Calculated properties

At the DFT-LDA level, a (100) surface slab of tungsten phosphide (WP) (~11 Å thick, outermost P replaced by N) shows a density of states within about 0.2 eV of the Fermi level of 0.616 states/eV per atom. According to GGA-PBE, the (11-20) face of calcium aluminum silicide (CaAl2Si2) in No. 164 (6.2 Å slab) has a density of states within about 0.2 eV of the Fermi level of 0.278 states/eV per atom.